DFT results

At the AM05 level, a thin film exposing the (10-10) face of La6In2Sb (thickness ≈ 8 Å, indices referred to the ordered cell, Ga substituted for the outermost In) (remark: doubtful) shows an electronic density of states near the Fermi level (within about 0.2 eV) of 1.467 states/eV per atom.